Task: estimate the PBEsol result for Zn diffusion along the symmetric tilt grain boundary of hcp Ru with boundary plane (11-21) and tilt axis [1-100] (remark: the same calculation in r2SCAN missed its lab check).
Answer: segregation energy from the Ru lattice interior, most stable bulk site as reference (negative = stable segregation) -0.62 eV